Computed values

We ran r²SCAN on the F-decorated •Si≡Si_3 center in the near-interface region of a SiO2/Si(001) stack (0.8 Å deep in Si, measured from interface 2) (remark: one site in one model; the site was built around H, so may be tight; a lower structure may be missing; not checked against measurements) and found that its passivation reaction energy ΔE_r (products minus reactants, F2 molecules as the atom reservoir, E_F at mid-gap of Si) is -4.82 eV and its HF passivation energy E_pass with 1/2 H2 evolved (E_F = E_v + E_g/2 of Si, exothermic if negative) is -2.00 eV. When an O vacancy with added F near the interface of amorphous Al2O3 on amorphous InGaZnO4 (1.5 Å into the amorphous InGaZnO4 from interface 1) is calculated with HSE (remark: one site in one model; a nearby site is lower; a lower state of another sort isn't counted; a lower structure may be missing; not checked against measurements), the passivation reaction energy at the midgap Fermi level of amorphous InGaZnO4, chemical potential set by F2 molecules (negative if exothermic) is -3.49 eV and the passivation reaction energy at the midgap Fermi level of amorphous InGaZnO4, HF consumed and 1/2 H2 formed (negative if exothermic) is -0.59 eV.